Computed values

According to hybrid DFT (HSE06), Sr2LuPO6 (space group Fm-3m) has a calculated band gap of 6.7 eV.

At the DFT (r2SCAN) level, Mg4Hg2Se4TeS (space group Cm) shows a calculated band gap of 1.0 eV.

According to DSH, LiTiIrSn (space group F-43m) has a calculated band gap of 1.7 eV.

According to HSEsol, ordered Sn0.125Ge0.25Si0.625 (space group R3m) has a calculated band gap of 0.5 eV.

According to hybrid DFT (HSE06), ordered CaSe0.25Te0.75 (space group Cmmm) (-1.5% strain applied along the [010] axis) has a calculated band gap of 2.3 eV.

According to hybrid DFT (HSE06), Sr2ZnGe3 (space group Cm) has a calculated band gap of 0.0 eV.

At the r2SCAN+rVV10 level, InGa3AsBi3 (space group Amm2) shows a calculated band gap of 0.0 eV.

In experiments on YSi2 (phase not stated), the band gap is 0 eV (metallic, no gap). At the DFT (r2SCAN) level, YSi2 (space group Fddd) shows a calculated band gap of 0.0 eV.

According to hybrid DFT (HSE06), Ti3Mo5 (space group Cmmm) has a calculated band gap of 0.0 eV.

According to hybrid DFT (HSE06), Na2RaSnSe4 (space group I-42m) has a calculated band gap of 2.8 eV.

In experiments on unstrained Sb2S3 (Pnma), the band gap is 1.68 eV. According to HISS+SOC, Sb2S3 (space group P21/c) (-1.6% biaxial strain in the (010) plane) has a calculated band gap of 2.4 eV.

At the DFT (PBEsol) level, Ta2WCo (space group Fm-3m) shows a calculated band gap of 0.0 eV.